Simulation summary

According to DFT-PBEsol, Sr4Ag3AuBi4 [#215] has a bulk modulus of 46 GPa.

At the DFT-r2SCAN level, CrPd3Pt [#8] shows a Poisson's ratio (Hill average) of 0.368, a longitudinal speed of sound in a polycrystal of 4.482 km/s, a transverse speed of sound in a polycrystal of 2.046 km/s and an elastic Debye temperature of 279.3 K.

According to SCAN+rVV10, a neutral C_i center in Co2PdNi [#187] (supercell size: 36 atoms, reference: pure elements) (remark: doubtful: it includes the strain energy of another functional's geometry) has a defect formation energy of 0.41 eV.

According to DFT-r2SCAN, a Sn_Ga center in a sheet of ordered In0.75Ga0.25Se0.75S0.25 (1/4 substitution) (remark: doubtful) has a substitution energy of 1.43 eV.

At the DFT-PBEsol level, Al2Te3 [#148] shows a bulk modulus of 40 GPa.

According to r2SCAN+rVV10, Zr6FeSn2 [#189] has a density of states within about 0.4 eV of the Fermi level of 0.958 states/eV per atom.

At the DFT-HSE06 level, Sc4AgCu2Zn [#166] shows a density of states within about 0.4 eV of the Fermi level of 0.569 states/eV per atom.

At the SevenNet-l3i5 (machine-learned potential) level, a neutral V_Cu center in Sr2Cu3Al6 [#157] (supercell size: 33 atoms, reference: pure elements) shows a defect formation energy of 0.79 eV.

According to vdW-DF3-opt2, ScRhAu2 [#119] has a density of states within about 0.4 eV of the Fermi level of 0.477 states/eV per atom.

According to DFT-PBEsol, a Sc_Nb center in A15 Nb3Te (1/24 substitution) has a substitution energy of -0.21 eV.

According to HSEsol, SrAgCrTe3 [#11] has a largest spin moment on one atom of 3.432 μB.

Measurements on undoped Ca2SnO4 (Pbam) find a band gap of 5.05 eV. At the DFT-HSE06 level, a H_O center (5-fold site) in Ca2SnO4 [#55] (1/32 substitution) shows a calculated widest gap near the Fermi level of 4.356 eV and a calculated gap between filled and empty levels of 0.000 eV.

At the DFT-HSE06 level, a neutral V vacancy in VTaO4 [C2/m] (36-atom cell) shows a calculated widest gap near the Fermi level of 2.286 eV, a calculated gap between filled and empty levels of 2.286 eV, a net spin moment of the cell of 7 μB and a largest spin moment on one atom of 1.593 μB.

According to DFT-r2SCAN, the LiEuO2 (100) surface [#62] (slab thickness = 5.6 Å) has a net moment of 1.50 μB/atom.

According to DFT-PBEsol, Ti4Al [#15] (remark: doubtful: the average over energy may be far from the value at the Fermi level itself, and can even change the other way) has a density of states within about 0.4 eV of the Fermi level of 1.299 states/eV per atom.

According to DFT-HSE06, a neutral V_Sn center (8-fold site) in La2Pt4AuSn3 [#115] (30-atom simulation cell) has a density of states within about 0.4 eV of the Fermi level of 0.454 states/eV per atom.

At the DFT-r2SCAN level, CdHg2S3 [Cmc21] shows an energy of formation of -0.42 eV/atom.

At the rVV10 level, an Al_Sn center in NbSnS2Se2 [#164] (1/4 substitution) shows a substitution energy of -1.57 eV.

According to rigid-ion Morse (force field), Zn2SiO4 [I-42m] has a bulk modulus of 112 GPa.

At the DFT-PBEsol level, SrCo2Ga2 [#139] shows an elastic constant C33 of 84.20 GPa, an elastic constant C44 of 37.49 GPa, a Poisson's ratio (Hill average) of 0.274, a longitudinal speed of sound in a polycrystal of 4.308 km/s, a transverse speed of sound in a polycrystal of 2.405 km/s and an elastic Debye temperature of 308.1 K.

In experiments on V2O3 (phase not stated), the band gap is 0.6 eV (approximate, insulating phase below about 150 K). According to HISS, V2O3 [#12] has a calculated band gap of 0.00 eV.

At the TM level, HfRhSi [#62] shows a volume of 15.4 Å³/atom.

According to DFT-PBEsol, a slab model of the (0001) surface of Ti6Bi2N (around 14 Å in thickness, indices relative to the ordered structure's axes) has a density of states within about 0.2 eV of the Fermi level of 1.235 states/eV per atom.

According to DFT-PBEsol, the GdBiO4 (001) surface [#14] (slab thickness = 11.6 Å) has a largest spin moment on one atom of 6.846 μB.